Calculated properties

crystal & case & method & remark & result \\
\hline
freestanding (0001)-oriented film of wurtzite GaN (P63mc, 6 cation layers thick) & 2×2 supercell, 4 Cl⁻ adsorbed on the positive surface and as many H⁺ on the negative surface per 35 Å² cell & r²SCAN+rVV10 & not checked against measurements; the relaxation didn't fully converge & mean bond length ⟨d⟩ between NH and its 3 cation neighbours on the face with negative bound charge 1.95 Å; ⟨q$_{Bader}$⟩ for NH coordinated by 3 cations on the negative polar face -1.17 e \\
(101) face of alpha-cristobalite SiO$_2$ carrying 4.9 hydroxyls per square nanometre as single silanols & surface O atom (bonded to H and Si, and to Al of the adsorbate; 0.1 Å below the adsorbate-free surface's top heavy atom) beside the adsorbed product of the step O-AlMe2* + N2O → O-AlMe(OMe)* + N2 (earlier: AlMe3 monomer binds at O-H and loses Me as CH4), adsorbate coverage of 0.61 per nm² & r²SCAN on r²SCAN+rVV10 geometries & the product may have lower forms & net Bader charge of the oxygen atom in the ground state -1.52 e; net Bader charge of the core-ionized oxygen atom, core-hole charge included -0.92 e \\
outward diffusion of Si at the Al-terminated θ-CuAl2(001) surface & 1.4 Si atoms/nm², from its most stable site 2.15 to 5 Å deep to that on the surface & rev-vdW-DF2 & not checked against measurements; metastable, as a structure with a displaced host atom lies lower; a lower minimum on the inner side makes the barrier from there higher; the saddle leads to a state with a displaced host atom; not the effective barrier, as the route passes a lower minimum that would trap the atom & E$_{TS}$ − E$_{IS}$ without zero-point energy 0.17 eV \\
bilayer of GaSe-type Ga2SSe (S-Ga-Ga-Se from the bottom) on H-MoTe2 with its upper layer shifted 5/12 of the cell's long diagonal from AbA AccA stacking & sites lettered from the bottom, anions in capitals, strained to a common lattice, AbA BaaB is at 1/3 & r²SCAN+rVV10 & not checked against measurements & energy relative to AbA BaaB stacking 9.31 meV per unit cell; van der Waals gap (distance between facing atomic planes) 3.459 Å; electrostatic potential offset between vacuum plateaus (top minus bottom) 244.6 mV \\
gas-phase reaction NbCl5(AsH3) → NbCl5 + AsH3 & - & a collision-limit estimate on CCSD(T)//PBE0-D3(BJ) & not checked against measurements & log₁₀ of the upper-bound high-pressure-limit rate coefficient in s⁻¹ at 200 °C 12.4 \\
clean ($\bar{1}$11) surface of monoclinic HfO$_2$ & one impact of a neutral 25 eV Xe atom, impacting along the normal, in-plane distances 0.80 Å from O (1.2 Å below the top) and 1.59 Å from Hf (1.2 Å below the top), at 0 K, when the force on the projectile peaks & PBEsol on r²SCAN geometries & not checked against measurements; one trajectory, not a mean & potential energy V (zero for the slab at rest with the projectile far away) 11.14 eV \\
amorphous 5:1:6 indium-gallium-zinc oxide & O atom (bonded to 3 In and 1 Zn; 2.91 Å from the defect) at an O vacancy with one H 3.3 Å away (charge -1; as H on metal; the missing O was bonded to 2 In and 2 Zn; the metals nearest to the vacant site are In at 1.6 Å, Zn at 1.8 Å, Zn at 2.0 Å, Zn at 2.3 Å and Zn at 3.6 Å) & LAK on r²SCAN geometries & such values missed their lab check; a learned potential made the glass; it may ionize in a larger cell; metals trap two of the electrons, and in HSE06 such forms are almost never as stable as charge +1 & ¹⁷O quadrupole coupling constant (C_Q) -1.20 MHz \\
otherwise clean Ge(111)-2×2 with adatoms & reaction CH3* + H* → CH4(g) (recombinative desorption) at an adatom and the nearest rest atom (Ge-CH3 and Ge-H), 1.66 nm² cell & transition-state theory on HSE06-D3(BJ)//r²SCAN+rVV10 & r2SCAN+rVV10 missed its lab check on barriers & decadic logarithm of the kinetic constant for passing over the barrier, k in s⁻¹, at 300 °C -7.6; decadic logarithm of the kinetic constant for passing over the barrier, k in s⁻¹, at 400 °C -4.5; decadic logarithm of the kinetic constant for passing over the barrier, k in s⁻¹, at 500 °C -2.2 \\